Calculated properties

Q: What does HSE06 ΔSCF on r2SCAN+rVV10 geometries give for an F atom (bonded to Ga and In of the surface) of reacted NF3 (split into F2N (on As) and F (on Ga and In)) on bare In0.5Ga0.5As(110) (coverage 0.69 per nm²) (remark: not checked against measurements; the alloy is an ordered stand-in; other products may be lower)?
A: The ΔBE(F 1s) vs. F bonded to N in NF3(g) is -5.71 eV.

Task: estimate the DFT (r2SCAN) result for the tetragonal BaO3Ti (001) surface (space group P4mm) (tetragonal perovskite structure, 16.5 Å slab, relaxed in the 1×1 cell, cut between atomic planes 1.97 Å apart, with O outermost on one side and Ba on the other, on the side cut with O outermost, for the outermost O atom) (remark: in r2SCAN the structure is unstable, or nearly so, even before it's strained; may depend on the slab's thickness).
Answer: vertical shift from the bulk lattice site (positive towards the vacuum) -0.08 Å, in-plane displacement from the bulk position 0.12 Å, net Bader charge -1.18 e and minimum O-Ti distance 1.844 Å

Task: estimate the r2SCAN molecular dynamics result for one impact of a neutral 50 eV Ar atom on silanol-bearing α-cristobalite SiO2(101) (4.9 single SiOH/nm²) (incident along the normal, aimed at a point 0.1 Å from the highest Si atom, on a line that passes 0.87 Å from O at the top and 1.68 Å from H 0.1 Å above the top, slab at 0 K) (remark: not checked against measurements; a longer run might end differently; one trajectory, not a mean).
Answer: number of slab bonds broken and not re-formed between the remaining atoms after relaxation 3 and number of bonds created between the surviving slab atoms after relaxation 4

Q: What does hybrid DFT (HSE06) give for Bi on Si's site in Si2N2O (space group Cmc21) (charge -2, spin 1/2, about C1 symmetry, nucleus: Si with 1 O at 1.63 Å and 3 N at 1.64 to 1.79 Å, 2.95 Å from the atom with the most spin) (remark: this charge is never the stable one)?
A: The net unpaired spin inside the atomic Voronoi polyhedron is 0.008 electrons, the atomic s spin population ρ_s (PAW sphere) is -0.001 electrons and the l = 1 component of the spin population in the atom's PAW sphere is -0.003 electrons.

Task: estimate the one-shot HSE06 on r2SCAN+rVV10 orbitals and geometries result for an unsupported monoclinic θ-Al2O3(001) film (C2/m, 6 cation layers) ((2×1) cell, 2 × (O replaced by 2 F) on each face per 34 Å² cell, indexed on a 11.8 × 2.9 × 5.6 Å cell) (remark: not checked against measurements).
Answer: substitution energy per O replaced with 2 F, relative to the clean slab, with HF as reactant and H2O as by-product (negative if exothermic) -2.780 eV and change in ionization potential relative to the bare film (from the bulk VBM, averaged over both surfaces) 0.02 eV

Q: What does transition-state theory on HSE06-D3(BJ)//r2SCAN+rVV10 give for the reaction O-ZnEt* + H2O → O-Zn(OH)* + C2H6 (co-reactant's ligand exchange; following O-H* + ZnEt2 → O-ZnEt* + C2H6; the grafted Zn is bonded to one O and one OH of the surface) on hydroxylated rutile SnO2(110) with terminal OH at 4.7 nm⁻² and bridging OH at 4.7 nm⁻² (periodic surface cell, 1.29 nm²) (remark: r2SCAN+rVV10 missed its lab check on barriers; a lower path may exist; sensitive to the slab's thickness)?
A: The log10 of the rate in s⁻¹ per unoccupied site for gas-phase reactant at 1 Torr crossing the barrier at 100 °C is -2.0, the log10 of the rate in s⁻¹ per unoccupied site for gas-phase reactant at 1 Torr crossing the barrier at 200 °C is -1.3, the log10 of the rate in s⁻¹ per unoccupied site for gas-phase reactant at 1 Torr crossing the barrier at 300 °C is -0.9, the log10 of the rate in s⁻¹ per unoccupied site for gas-phase reactant at 1 Torr crossing the barrier at 400 °C is -0.6, the log k (base 10, s⁻¹) referenced to the adsorbed state, T = 100 °C is -1.4 and the log k (base 10, s⁻¹) referenced to the adsorbed state, T = 200 °C is 1.6.

Q: What does binary-encounter-Bethe (BEB) theory on G0W0 levels//ωB97X-D3(BJ) give for gaseous CoI (name: cobalt monoiodide) (remark: not checked against measurements)?
A: The σ_max (total electron-impact ionization) is 9.14 Å² and the position of the maximum in the electron ionisation cross-section is 80 eV.

Q: What does PBEsol + harmonic transition-state theory on rescaled r2SCAN geometries and vibrations give for carbon interstitial migration in hexagonal AlNTi2 (space group P6_3/mmc) (kick-out configuration with C in place of N at the energy minimum, transport in the fastest direction, lying within the (001) plane) (remark: not checked against measurements; the lowest interstitial has a host atom off its site, which may take a high barrier to reach; in the undisturbed crystal it would dissolve less, bind to vacancies more strongly and perhaps move faster; reaching this path from the most stable site may cost more)?
A: The log₁₀ D (D in m²/s) at 100 °C is -30.7, the log₁₀ D (D in m²/s) at 400 °C is -20.0, the log₁₀ D (D in m²/s) at 800 °C is -15.0, the Arrhenius activation energy E_a of diffusion at 400 °C is 1.79 eV and the base-10 logarithm of the Arrhenius prefactor for diffusion in m²/s at 400 °C is -6.6.

Task: estimate the harmonic transition-state theory on rev-vdW-DF2 result for the reaction Ir(hfac)(CO)2* → Ir(CO)2* + hfac* on Ir(111) precovered with 1.2 hfac per nm² (1.61 nm² cell, hfac: hexafluoroacetylacetonate) (remark: this method missed its lab check on clean surfaces' barriers; the barrier may be too high, as the path starts above the reactants' lowest state; DFT didn't follow the whole path; may be too fast, as any rise to the separated fragments isn't counted).
Answer: lg(k_fwd/s⁻¹) at 200 °C -2.1, lg(k_fwd/s⁻¹) at 300 °C 0.3, lg(k_fwd/s⁻¹) at 400 °C 2.0 and log10 of the reactive sticking coefficient at 300 °C, neglecting site blocking by the layer 0.0

Task: estimate the hybrid DFT (HSE06) result for indium-site technetium (TcIn) in cubic In2O3 (In site with O coordination number 6 and average bond distance 2.19 Å, supercell moment 2 μB for charge +2, 3 μB for charge +1, metastable atomic arrangement for charge +1) (remark: the host also self-traps holes; such energies were too low in their lab check).
Answer: vertical emission energy for recombination of a valence band hole with the defect in charge state +1 0.56 eV

Q: What does RPBE on rescaled PBEsol geometries give for the (775) surface of Ni (space group Fm-3m) (unreconstructed, vicinal to (111)) (remark: not checked against measurements)?
A: The work function φ is 4.66 eV.
Experimentally, Ni (A1 (fcc), Fm-3m) has a work function of 5.01 eV (photoelectric emission).

Task: estimate the r2SCAN+rVV10 result for a single C atom on a pristine freestanding 1H-WSe2 monolayer (at the landing position).
Answer: out-of-plane distance from the sheet's midplane 1.58 Å, shortest guest–sheet C–Se distance 1.95 Å, shortest guest–sheet C–W distance 2.07 Å, maximum atomic displacement in the sheet 0.52 Å and total m_spin 2 μB

Q: What does r2SCAN on r2SCAN+rVV10 geometries give for an O atom (bonded to P, and to Cu of the surface) of intact adsorbed PO(OMe)3 on pristine copper (111) substrate (adsorption density 1.14 nm⁻²)?
A: The Bader effective charge of oxygen in the ground state is -1.47 e, the O Bader charge (core-hole state, incl. hole charge) is -0.86 e and the core-hole-induced increase in the adsorbate's Bader electron count (overestimates CT) is 0.33.

Task: estimate the r2SCAN molecular dynamics result for a recoil event initiated on the sulfur sublattice of S2W (2H, 3-fold W-coordinated PKA, 150 atoms, T = 0 K, r2SCAN+rVV10 lattice constants, PKA direction [-0.11 -0.89 1 -0.55] at 104° to a bond, impact parameter 1.1 Å on the S atom 4.7 Å ahead, one run, E_PKA = 15.7 eV).
Answer: primary knock-on atom (PKA) kinetic energy E_k at a simulation time of 442.03 fs 0.95 eV

Task: estimate the ωB97M-V/C-PCM//B3LYP-D4 result for the reaction SiF3-SiH2SiH3 + OH⁻ (Si-Si cleavage, aqueous, Si cluster model) (explicit solvation by 3 further H2O, 1 mol dm⁻³ etchant, by an associative mechanism) (remark: this method missed its lab check).
Answer: Gibbs energy change ΔG for forming the prereaction complex from the separated reactants at 25 °C 38.0 kJ mol⁻¹, free energy of intermediate 1 (adduct) at 25 °C with respect to the separated reactants 12.7 kJ mol⁻¹, ΔG(IM2) relative to isolated reactants (adduct, T = 25 °C) -77.9 kJ mol⁻¹, Gibbs energy of the third transition state relative to the separated reactants, Si-Si breaks, 25 °C -18.2 kJ mol⁻¹, relative Gibbs energy of IM3 at 25 °C (bond broken, new group bound to the center, separated reactants = 0) -32.1 kJ mol⁻¹ and ΔG(isolated reactants → TS4 with 2 H transfers) at 25 °C -29.8 kJ mol⁻¹

Q: What does r2SCAN on r2SCAN+rVV10 geometries give for a free-standing (101) slab of tetragonal (P42/nmc) Hf0.5Zr0.5O2 with 6 cation layers (hkl for a, b, c = 3.6, 3.6, 5.2 Å, Hf and Zr on alternating planes, no adsorbates, 2 Ga_Hf and 1 V_O in each 45 Å² surface cell, dopants in cation layer 1) (remark: not checked against measurements; the doped film is only metastable)?
A: The Ga incorporation energy per Ga (β-Ga2O3 in, monoclinic HfO2 out) is 0.173 eV per Ga and the doping-induced change in the vacuum level difference (dopant-side surface minus opposite surface) is 0.03 eV.

Q: What does rev-vdW-DF2 on r2SCAN+rVV10 geometries give for the reaction Al-O + HCl → Al-Cl + H-O of one molecule with one Al-O bond in amorphous Al3O3N (at one 1.95 Å bond picked for a low transition state, with the attacked Al bonded to 4 O and 1 N, and the leaving O to 3 Al at angles of 109° and 138° to the bond) (remark: the same calculation in r2SCAN+rVV10 missed its lab check on reaction energies; a learned potential made the glass; other bonds change too; the search is unsure in glasses with a metal; the molecule falls apart with no barrier)?
A: The reaction energy relative to the gas-phase molecule and the pristine glass (negative = exothermic) is 0.96 eV.

Task: estimate the CCSD(T) with measured sublimation enthalpies and rev-vdW-DF2's formation energy of the solid result for 3 Ni(CO)4 + Al(CH3)3 → Ni3Al + 12 CO + 3 CH3 (Ni3Al solid, all other species gaseous).
Answer: Δ_rH(298 K) 8.90 eV

Q: What does r2SCAN+rVV10 give for a PtSe2-supported PtSSe layer (Se-Pt-S bottom to top) in AbC BcA registry (site order bottom to top, uppercase = anion, coherently strained layers) (remark: not checked against measurements)?
A: The ΔE relative to AbC AbC stacking is 7.90 meV per unit cell, the van der Waals gap (distance between facing atomic planes) is 3.182 Å, the change in electrostatic potential from the bottom vacuum to the top vacuum is -713.9 mV, the interlayer shear mode (SM) frequency for rigid layers is 13.0 cm^-1, the LB mode frequency (rigid-layer approximation) is 26.0 cm^-1 and the electron transfer from the bottom layer to the top layer is -0.54 ×10¹² cm⁻².

Task: estimate the DD-r2SCAN result for N on Ge's site next to interstitial O in diamond-cubic Ge (space group Fd-3m) (net spin 1 μB at charge 0 and 0 μB at charge -1) (remark: such values missed their lab check).
Answer: effective mode energy in charge state 0, one-dimensional 0/-1 configuration coordinate 15 meV, reorganisation energy λ for q = -1, starting at the q = 0 equilibrium geometry 0.28 eV, Huang–Rhys factor on the q = -1 potential energy surface, starting from the q = 0 structure 19 and effective mode energy in charge state -1, one-dimensional 0/-1 configuration coordinate 14 meV

Task: estimate the r2SCAN with a full core hole result for an O atom (neighbours In at 2.08 Å (which has 5 O), In at 2.08 Å (5 O), In at 2.12 Å (5 O)) in amorphous InGaZnO4 of low density (4.75 g/cm³) (defect-free, quenched sample 7, 1 eV broadening, energy scale calibrated to ZnO's measured peak) (remark: not checked against measurements; a learned potential made the glass).
Answer: absolute height of the 1st of 3 peaks in the oxygen K-edge absorption spectrum 1.35 Mb, O K-edge XAS peak cross-section (peak 2 of 3) 0.71 Mb and σ_peak (O K-edge XAS, peak 3 of 3) 0.49 Mb

Task: estimate the r2SCAN+rVV10 + transition-state theory with a kT/h prefactor result for a Si dangling bond (backed by two Si and one O) near the interface of HfSiO4 on Si(001) (0.6 Å into the Si from interface 2, the lower (001) face of Si against HfSiO4, total charge 0, reaction: Si• + H2S → Si-SH + H) (remark: one path at one site in one model; the bonds that change differ from those named; the released atom ends up bonded, not free; not checked against measurements).
Answer: log10 k_−1 (k_−1 in s⁻¹, reverse step, ZPE-corrected) at 125 °C 2.8 and log10 k_−1 (k_−1 in s⁻¹, reverse step, ZPE-corrected) at 400 °C 7.2

Q: What does r2SCAN + transition-state theory with r2SCAN vibrations give for a lutetium interstitial (Lu(i)) in orthorhombic LuSi (space group Cmcm) (remark: this method missed its lab check on diffusion in compounds; its lowest form is Lu on Si's site plus Si interstitial)?
A: The log₁₀ of the defect's own diffusivity parallel to b (cm²/s, not multiplied by defect concentration) at 300 °C is -16.5.

Q: What does HSE06 on r2SCAN+rVV10 geometries give for a free-standing (101) slab of polar orthorhombic (Pca21) Hf0.5Zr0.5O2 with 6 cation layers (polar c axis, layer-by-layer Hf/Zr ordering, coverage of 3 H2O on each face with 1 H⁺ relocated from the positive to the negative face, both per 37 Å²) (remark: not checked against measurements; the bare film is only metastable)?
A: The reaction energy per cell of the bare film taking up H2O (negative when exothermic) is -7.996 eV.

Task: estimate the r2SCAN on HSE06 geometries result for zirconium-site calcium paired with oxygen-site nitrogen (CaZr–NO) in monoclinic O2Zr (charge +2, spin 1/2, on the O site with 3 Zr at a mean 2.09 Å, about C1 symmetry, nucleus: O with 4 Zr at 2.11 to 2.29 Å, 2.56 Å from the atom with the most spin).
Answer: e²qQ/h for ¹⁷O -0.90 MHz and net unpaired spin inside the atomic Voronoi polyhedron 0.018 electrons

Task: estimate the G0W0@ωB97X-D3(BJ)//ωB97X-D3(BJ) result for gaseous Te(tBu)F (name: (tert-butyl)fluorotellurium).
Answer: electron binding energy of occupied level 1, numbered downward from the highest with degenerate levels taken together 8.1 eV

Q: What does ωB97M-V/C-PCM//B3LYP-D4 give for Ge–O bond cleavage in Ge(OH)3-OSiH3 (a cluster model of SiGe oxide) by HF in aqueous solution (no explicit water beyond the model, etchant concentration 1 mol·L⁻¹, associative mechanism) (remark: this method missed its lab check)?
A: The Gibbs energy change ΔG for forming the prereaction complex from the separated reactants at 25 °C is 7.7 kJ mol⁻¹, the activation free energy ΔG‡ from the isolated reactants to TS1 at 25 °C (H transfer with formation of the Ge-F bond) is 70.7 kJ mol⁻¹, the free energy of intermediate 1 (adduct) at 25 °C with respect to the separated reactants is -10.5 kJ mol⁻¹, the TS2 free energy referenced to the free reactants (H-transfer step, T = 25 °C) is 68.9 kJ mol⁻¹, the ΔG(IM2) relative to isolated reactants (adduct, T = 25 °C) is 7.3 kJ mol⁻¹ and the Gibbs free energy of TS3 (Ge-O bond cleavage) relative to the separated reactants at 25 °C is 6.0 kJ mol⁻¹.

Task: estimate the ωB97M-V/SMD//B3LYP-D4 result for the second intermediate (Int2) in aqueous F⁻ cleavage of the Si-Si bond in the Si(SiH3)(OH)2-SiH3 silicon cluster model (no further explicit waters, etchant at 1 mol/L, associative path; at this point: with the bond broken and a new group on the center).
Answer: net atomic charge of the silicon centre from intrinsic atomic orbitals 1.59 e, intrinsic atomic orbital (IAO) charge of the departing silicon -0.26 e and Wiberg bond order (WBO) of the new silicon–fluorine bond 0.59

Task: estimate the LAK on r2SCAN geometries result for an O atom (bonded to 2 In and 2 Zn; 3.21 Å from the defect) at interstitial H (charge +1; as a hydroxyl; nearest metals Ga at 2.5 Å, Zn at 2.6 Å, Ga at 2.7 Å, In at 2.7 Å and In at 2.8 Å) in amorphous In-Ga-Zn oxide (In:Ga:Zn = 1:1:2) (remark: such values missed their lab check; a learned potential made the glass; includes a lasting rearrangement of the glass).
Answer: ¹⁷O C_Q 0.96 MHz

Q: What does HSE06+D3(BJ) give for interstitial O near the interface of amorphous HfO2 on monolayer WS2 (0.1 Å into the monolayer WS2 from interface 1, bonded to 1 S at charge 0, bonded to 1 H + 1 Hf at charge -2) (remark: one site in one model; the defect moves or rebonds away from this site)?
A: The integrated spin density in charge state -2 is 0.00 μB, the shortest bond length of the O atom, to H, charge state -2 is 0.982 Å and the partial charge of the oxygen atom from intrinsic atomic orbitals, charge state -2 is -0.83 e.

Task: estimate the RPBE on rescaled r2SCAN geometries result for boron at an interstitial site (B(i)) in tetragonal NTi2 (space group P4_2/mnm) (other low-energy geometry: B_N with the ejected host N off-lattice, B–Ti coordination number 6, B offset 0.04 Å from the nearest ideal N site) (remark: not checked against measurements).
Answer: energy relative to the most stable r2SCAN site (B with 6 Ti and 2 N neighbors) excluding zero-point energy 0.07 eV

Q: What does HSE06 ΔSCF on r2SCAN+rVV10 geometries give for an F atom (bonded to N; one of 3 alike) of intact adsorbed NF3 on pristine (-111) facet of m-HfO2 (adsorption density 0.76 nm⁻²) (remark: its lab check passed, but had no case like this; at best metastable, as a reacted form is lower; less sure, as electrons probably drifted into a level that the hole pulls down)?
A: The binding energy E_b of the fluorine 1s level with respect to the vacuum level of the surface without adsorbates (calibrated to one measured line) is 694.07 eV.